tetragonal Mn4CrNb5 [P4/mmm], -4.5% (001) biaxial strain, out-of-plane dimension fixed / PBEsol / density of electronic states g(E) within roughly 0.2 eV on either side of the Fermi level 0.605 states/eV per atom / maximum spin magnetic moment on a single atom 0.000 μB / ΔE vs. the undeformed cell 114.0 meV atom⁻¹ / average in-plane normal stress (+ tensile, − compressive) -31.75 GPa